[ωB97M-V/SMD//B3LYP-D4] the aqueous cleavage of the Ga-N bond of [Ga(OH)3-NH2]⁻ (a cluster model of GaN in an alkali) by F⁻, 3 further explicit waters, etchant at 1 mol/L, a path on which the metal first binds the new group (remark: this method missed its lab check; the change with temperature is unreliable; continuum solvation is poor at so high a charge; the metal has fewer neighbors than in many solids, so may react far more easily than its film; the metal may hold too few waters; ωB97M-V's barriers on metals are below measured ones): Gibbs energy barrier at 80 °C (largest rise from the reactants or any minimum reached first) = 59.9 kJ/mol, log10 of the Eyring rate per bond in s⁻¹ (80 °C, 1 mol/L of etchant) = 4.0
[r²SCAN] InN (space group P6_3mc), Mn_In at the (0001) I2 stacking fault, charge -1 (remark: not checked against measurements): segregation energy (on the site nearest the fault plane, negative if bound, from the side of the polar fault on which the guest's energy is lower) = 0.068 eV, segregation energy (on the lowest site near the fault, negative if bound, from the side of the polar fault on which the guest's energy is lower) = -0.003 eV
[r2SCAN on r2SCAN+rVV10 geometries] Si(100)(2×1) with 0.5 ML OH and 0.5 ML H paired on each dimer, with OH confined to one side of the row, surface Si atom (bonded to O and 2 Si, and to C of the adsorbate; 1.4 Å below the adsorbate-free surface's top heavy atom) beside reacted 3-hexyne (inserted into a surface Si-Si bond), coverage 0.85 per nm² (remark: other products may be lower): Bader charge of Si (ground state) = 1.51 e, Bader charge of Si (with the core hole, counting its charge) = 0.44 e
[HSE06 (partly with r2SCAN force constants) + T-matrix and Boltzmann transport] C (space group Fd-3m), substitutional Mo, neutral, 2 unpaired electrons, 1e20 defects/cm³ (remark: the same calculation in r2SCAN missed its lab check; leaves out scattering by the defect's spin or reorientation; from a small supercell, whose images affect the defect strongly): mean phonon-defect scattering rate (4 THz) = 15 ns⁻¹, mean phonon-defect scattering rate (6 THz) = 260 ns⁻¹, mean phonon-defect scattering rate (8 THz) = 43 ns⁻¹, mean phonon-defect scattering rate (12 THz) = 65 ns⁻¹, mean phonon-defect scattering rate (16 THz) = 160 ns⁻¹, mean phonon-defect scattering rate (24 THz) = 130 ns⁻¹
[LAK on r2SCAN geometries] amorphous InGaZnO4, O atom (bonded to 1 In, 2 Ga and 1 Zn; 2.77 Å from the defect) at an O vacancy holding one H (charge -1; as H on metal; the missing O was bonded to 1 In, 1 Ga and 1 Zn; nearest metals Zn at 2.0 Å, In at 2.1 Å, Ga at 2.2 Å, Ga at 2.6 Å and Ga at 2.9 Å) (remark: such values missed their lab check; a learned potential made the glass; it may ionize in a larger cell; metals trap two of the electrons, and in HSE06 such forms are almost never as stable as charge +1): quadrupole coupling C_Q of ¹⁷O = -2.90 MHz
[RPBE ΔSCF on r2SCAN+rVV10 geometries] 0.25 ML O(hcp)/Ru(0001)-(2×2), surface Ru atom (bonded to 9 Ru, and to O and C of the adsorbate; 1.2 Å below the adsorbate-free surface's top heavy atom; one of 2 alike) beside reacted W(CO)6 (split into C5O5W (on Ru) and CO (on Ru)), coverage 0.99 per nm² (remark: its lab check passed, but had no case like this; other products may be lower): core-level Ru 3d5/2 binding energy (from the Fermi level, calibrated to one measured line) = 279.84 eV, core-level Ru 3d5/2 binding-energy shift (relative to the substrate's own line) = -0.15 eV
[rev-vdW-DF2] the reaction HCO* → CH* + O* on Rh(111) precovered with 7.9 O per nm², 1.01 nm² cell (remark: the layer rearranges into a higher form than its reference, and a lower one may exist; the search may have missed a lower arrangement of the layer): C-O distance in the transition state (breaking bond) = 1.92 Å, magnitude of the transition state's imaginary frequency (rigid slab) = 485 cm-1, net Bader charge on the adsorbate in the transition state = -0.67 e, zero-point correction to the forward barrier = -0.05 eV
[transition-state theory on HSE06-D3(BJ)//r2SCAN+rVV10] methylated amorphous SiO2 (a model of SiOCH), with 2.8 Si-CH3 and 1.4 OH per nm², TiCl4 adsorbed, 1.45 nm² cell, gas at 10 Pa (remark: not checked against measurements; one patch of a glass that a learned potential made; the slab may have a lower form): log10 of the equilibrium fractional coverage by the intact molecule, ignoring reactions (250 °C) = -6.9
[RPA@r2SCAN on r2SCAN+rVV10 geometries] polar Pca2₁ orthorhombic HfO2, (001) film at +1% biaxial strain, uniform polarization reversal through the tetragonal structure (remark: not checked against measurements): switching barrier = 90.0 meV per formula unit
[rev-vdW-DF2] surface reaction Co(C2H4)Cl_ads → CoCl_ads + C2H4_ads at the Al/Co-terminated (110) surface of CoAl (remark: this method missed its lab check): activation barrier from the adsorbed reactant = 0.48 eV
[B2GP-PLYP-D3(BJ)//ωB97X-D3(BJ)] ion-pair production in the gas phase (e + GeHCl2 → GeCl2⁺ + H⁻ + e) (remark: not checked against measurements): thermochemical threshold energy at 0 K = 10.81 eV
[transition-state theory with Eckart tunneling on r2SCAN-D4//ωB97X-D3(BJ)] the gas-phase reaction Hf(CH3O)3Cp + SiH3NHSiH3 → Hf(N(SiH3)2)(CH3O)3 + CpH, second reactant: a molecular model of an imide bridge; surface modeled: silicon nitride (remark: not checked against measurements): log10 of the rate constant in cm³ molecule⁻¹ s⁻¹ (100 °C, high-pressure limit) = -27.7, log10 of the rate constant in cm³ molecule⁻¹ s⁻¹ (200 °C, high-pressure limit) = -25.4, log10 of the rate constant in cm³ molecule⁻¹ s⁻¹ (300 °C, high-pressure limit) = -23.8, log10 of the rate constant in cm³ molecule⁻¹ s⁻¹ (400 °C, high-pressure limit) = -22.7